{"compound": "one CH4 molecule on an unsupported monolayer of h-BN perforated by an 16-atom pore with the four-ring pyrene geometry and 10 singly H-capped rim atoms", "system": "at the permeation transition state, relaxed defect with two inequivalent sides, one labeled upper", "method": "HSE06-D3(BJ) on r2SCAN+rVV10 geometries", "remark": "the top lies outside the opening, and another way may avoid it", "theoretical occupied–unoccupied gap at the Brillouin-zone centre (122-atom periodic sheet) [eV]": 5.78}